According to r²SCAN-D4//ωB97X-D3(BJ), the gas-phase oxidative addition IrCp(CO) + CH3OH → IrH(CH3O)Cp(CO) (remark: the same calculation in ωB97M-V missed its lab check on transition metals' reaction enthalpies; strong spin-orbit coupling is left out) has a ΔH_r(T = 298 K) of -143.0 kJ/mol.